Calculated properties

InAlTeO₆ [P312, trigonal] | r²SCAN+rVV10 | B0: 185 GPa